We ran PBE0 on a defect pair of substitutional N on the O site and substitutional Ga on the Si site in alpha-quartz silicon(IV) oxide (P3221) and found that its pair binding energy for (Ga_Si–N_O)^{•} from Ga_Si^{×} + N_O^{•} (positive = bound) is 2.24 eV, its pair binding energy for (Ga_Si–N_O)^{×} from Ga_Si^{×} + N_O^{×} (positive = bound) is 1.71 eV, its pair binding energy for (Ga_Si–N_O)′ from Ga_Si′ + N_O^{×} (positive = bound) is 0.14 eV and its pair binding energy for (Ga_Si–N_O)′′ from Ga_Si′ + N_O′ (positive = bound) is -1.56 eV.
When a defect pair of substitutional Sc on the Hf site and substitutional Al on the Zr site in ordered Hf0.5Zr0.5O2 (Pc) (modeled as an ordered alloy) is calculated with HSE06 hybrid DFT (remark: Al_Zr–Sc_Hf can rearrange into a lower defect), the pair binding energy for Fermi energy at mid-gap (positive = bound) is -0.07 eV and the pair binding energy for Fermi energy at the conduction band edge (positive = bound) is -0.07 eV.
When a defect pair of a F interstitial defect and substitutional Be on the Si site in 4H-carborundum (P63mc) is calculated with r2SCAN meta-GGA (remark: Be_Si–F_i can rearrange into a lower defect), the pair binding energy for (Be_Si–F_i)^{×} from Be_Si′ + F_i^{•} (positive = bound) is 2.73 eV, the pair binding energy for (Be_Si–F_i)′ from Be_Si′′ + F_i^{•} (positive = bound) is 2.84 eV and the pair binding energy for (Be_Si–F_i)′′′ from Be_Si′′ + F_i′ (positive = bound) is -0.88 eV.
We ran HSE06 hybrid DFT on a defect pair of the Ga vacancy and substitutional Hf on the In site in indium gallium zinc oxide (P2/m) (modeled as an ordered alloy) (remark: Hf_In–v_Ga(+3) can rearrange into a lower defect; the host may rearrange around Hf_In–v_Ga(+3); Hf_In–v_Ga can rearrange into a lower defect; the host may rearrange around v_Ga(0); v_Ga can rearrange into a lower defect) and found that its pair binding energy for Fermi energy at the valence band edge (positive = bound) is 1.27 eV.
When a defect pair of a Cu interstitial defect and substitutional Lu on the Hf site in monoclinic hafnium(IV) oxide (P21/c) is calculated with HSE06 hybrid DFT, the pair binding energy for (Lu_Hf–Cu_i)^{••} from Lu_Hf′ + Cu_i^{•••} (positive = bound) is 0.88 eV, the pair binding energy for (Lu_Hf–Cu_i)^{•} from Lu_Hf′ + Cu_i^{••} (positive = bound) is 0.61 eV, the pair binding energy for (Lu_Hf–Cu_i)^{×} from Lu_Hf′ + Cu_i^{•} (positive = bound) is 0.34 eV and the pair binding energy for (Lu_Hf–Cu_i)′′ from Lu_Hf′ + Cu_i′ (positive = bound) is 0.00 eV.
When a defect pair of substitutional B on the Si site and substitutional B on the Si site in hafnon (hafnium(IV) silicate) is calculated with r2SCAN meta-GGA, the pair binding energy for (B_Si–B_Si)′′ from B_Si′ + B_Si′ (positive = bound) is -0.15 eV.
We ran HSE06 hybrid DFT on a defect pair of substitutional N on the O site and substitutional N on the O site in argutite (germanium(IV) oxide) and found that its pair binding energy for Fermi energy at mid-gap (positive = bound) is -0.01 eV, its pair binding energy for Fermi energy at the conduction band edge (positive = bound) is -0.22 eV and its pair binding energy for neutral pair from neutral constituents (positive = bound) is -0.01 eV.
We ran HSE06 hybrid DFT on a defect pair of substitutional Nb on the Ti site and substitutional F on the O site in rutile (titanium(IV) oxide) (remark: sensitive to the host's soft mode) and found that its pair binding energy for (F_O–Nb_Ti)^{••} from F_O^{•} + Nb_Ti^{•} (positive = bound) is -0.17 eV, its pair binding energy for (F_O–Nb_Ti)^{•} from F_O^{×} + Nb_Ti^{•} (positive = bound) is -0.11 eV and its pair binding energy for (F_O–Nb_Ti)^{×} from F_O^{×} + Nb_Ti^{×} (positive = bound) is -0.13 eV.
We ran HSE06 hybrid DFT on interstitial H next to interstitial H in ZnTe (F-43m) and found that its pair binding energy for Fermi energy at the valence band edge (positive = bound) is 0.40 eV, its pair binding energy for Fermi energy at mid-gap (positive = bound) is 2.64 eV, its pair binding energy for Fermi energy at the conduction band edge (positive = bound) is 0.49 eV and its pair binding energy for neutral pair from neutral constituents (positive = bound) is 3.60 eV.
We ran HSE06 hybrid DFT on a defect pair of substitutional Sn on the Ga site and substitutional Mg on the Ga site in gallium monoarsenide and found that its pair binding energy for (Mg_Ga–Sn_Ga)^{×} from Mg_Ga′ + Sn_Ga^{•} (positive = bound) is 0.28 eV.
We ran HSE06 hybrid DFT on a defect pair of a substitutional Mg atom and a substitutional Be atom in carbon (Fd-3m) and found that its pair binding energy for Fermi energy at the valence band edge (positive = bound) is 5.61 eV, its pair binding energy for Fermi energy at mid-gap (positive = bound) is 4.48 eV, its pair binding energy for Fermi energy at the conduction band edge (positive = bound) is -1.08 eV and its pair binding energy for neutral pair from neutral constituents (positive = bound) is 6.65 eV.
We ran HSE06 hybrid DFT on Li on Al's site next to Zn on Al's site in wurtzite AlN (P63mc) and found that its pair binding energy for (Li_Al–Zn_Al)^{•} from Li_Al^{•} + Zn_Al^{×} (positive = bound) is 0.17 eV, its pair binding energy for (Li_Al–Zn_Al)^{×} from Li_Al^{×} + Zn_Al^{×} (positive = bound) is 0.33 eV, its pair binding energy for (Li_Al–Zn_Al)′ from Li_Al^{×} + Zn_Al′ (positive = bound) is 0.31 eV, its pair binding energy for (Li_Al–Zn_Al)′′ from Li_Al′ + Zn_Al′ (positive = bound) is -0.25 eV and its pair binding energy for (Li_Al–Zn_Al)′′′ from Li_Al′′ + Zn_Al′ (positive = bound) is -1.17 eV.
We ran r2SCAN meta-GGA on a defect pair of substitutional La on the Al site and substitutional Hf on the Al site in α-aluminum(III) oxide (R-3c) and found that its pair binding energy for (Hf_Al–La_Al)^{••} from Hf_Al^{•} + La_Al^{•} (positive = bound) is 0.03 eV, its pair binding energy for (Hf_Al–La_Al)^{•} from Hf_Al^{•} + La_Al^{×} (positive = bound) is 0.41 eV, its pair binding energy for (Hf_Al–La_Al)^{×} from Hf_Al^{×} + La_Al^{×} (positive = bound) is 0.61 eV and its pair binding energy for (Hf_Al–La_Al)′ from Hf_Al′ + La_Al^{×} (positive = bound) is 0.79 eV.
When a defect pair of substitutional Ti on the Si site and substitutional B on the Si site in beta-trisilicon tetranitride is calculated with HSE06 hybrid DFT, the pair binding energy for (B_Si–Ti_Si)^{×} from B_Si^{×} + Ti_Si^{×} (positive = bound) is 0.20 eV, the pair binding energy for (B_Si–Ti_Si)′ from B_Si′ + Ti_Si^{×} (positive = bound) is 0.22 eV and the pair binding energy for (B_Si–Ti_Si)′′ from B_Si′ + Ti_Si′ (positive = bound) is -0.27 eV.
We ran PBE0 on a defect pair of substitutional Ti on the Zr site and substitutional F on the O site in monoclinic zirconium(IV) oxide and found that its pair binding energy for (F_O–Ti_Zr)^{•} from F_O^{•} + Ti_Zr^{×} (positive = bound) is 0.11 eV, its pair binding energy for (F_O–Ti_Zr)^{×} from F_O^{•} + Ti_Zr′ (positive = bound) is 0.44 eV and its pair binding energy for (F_O–Ti_Zr)′ from F_O^{×} + Ti_Zr′ (positive = bound) is 0.72 eV.
We ran PBE0 on a defect pair of a H interstitial defect and substitutional Al on the Si site in sinoite (disilicon dinitride oxide) and found that its pair binding energy for (Al_Si–H_i)^{•} from Al_Si^{×} + H_i^{•} (positive = bound) is 0.49 eV, its pair binding energy for (Al_Si–H_i)^{×} from Al_Si′ + H_i^{•} (positive = bound) is 1.24 eV and its pair binding energy for (Al_Si–H_i)′′ from Al_Si′ + H_i′ (positive = bound) is -0.63 eV.
We ran HSE06 hybrid DFT on Be on Ga's site next to Ge on Ga's site in beta-Ga2O3 (C2/m) and found that its pair binding energy for Fermi level at the host's own trapped hole's level (positive = bound) is -0.23 eV, its pair binding energy for Fermi energy at mid-gap (positive = bound) is 0.44 eV, its pair binding energy for Fermi energy at the conduction band edge (positive = bound) is 0.44 eV and its pair binding energy for neutral pair from neutral constituents (positive = bound) is 3.43 eV.
We ran HSE06 hybrid DFT on a defect pair of substitutional Y on the Sn site and substitutional F on the O site in alpha-tin(II) oxide (P4/nmm) (remark: F_O–Y_Sn(+2) has rearranged away from the named sites) and found that its pair binding energy for (F_O–Y_Sn)^{••} from F_O^{•} + Y_Sn^{•} (positive = bound) is 0.18 eV.
When a defect pair of the In vacancy and substitutional Zr on the In site in bixbyite diindium trioxide is calculated with PBE0 (remark: the host may rearrange around Zr_In–v_In(+1)), the pair binding energy for (Zr_In–V_In)^{•} from Zr_In^{•} + V_In^{×} (positive = bound) is 0.53 eV.
We ran HSE06 hybrid DFT on Al on Si's site next to interstitial O in diamond cubic Si (Fd-3m) and found that its pair binding energy for (Al_Si–O_i)^{•} from Al_Si′ + O_i^{×} + 2 h⁺ (positive = bound) is 0.52 eV and its pair binding energy for (Al_Si–O_i)′ from Al_Si′ + O_i^{×} (positive = bound) is 0.02 eV.
We ran HSE06 hybrid DFT on Si on In's site next to Si on In's site in CuAu-I ordered InGaAs2 (P-4m2) (an ordered alloy) and found that its pair binding energy for (Si_In–Si_In)^{••} from Si_In^{•} + Si_In^{•} (positive = bound) is -0.30 eV.
We ran r2SCAN meta-GGA on a defect pair of a Ga interstitial and substitutional Zn on the Ga site in gallium mononitride (remark: Zn_Ga–Ga_i(0) has rearranged away from the named sites) and found that its pair binding energy for (Zn_Ga–Ga_i)^{×} from Zn_Ga′ + Ga_i^{•} (positive = bound) is 1.25 eV.
When N on O's site next to N on O's site in hexagonal La2O3 (P-3m1) is calculated with PBE0 (remark: the host may rearrange around N_O(+2); a level of N_O–N_O may be missing), the pair binding energy for (N_O–N_O)^{••} from N_O^{×} + N_O^{••} (positive = bound) is 3.44 eV.
We ran PBE0 on F on O's site next to N on O's site in rhombohedral LaAlO3 (R-3c) (remark: the host may rearrange around F_O–N_O(+2)) and found that its pair binding energy for (F_O–N_O)^{••} from F_O^{•} + N_O^{•} (positive = bound) is 0.07 eV.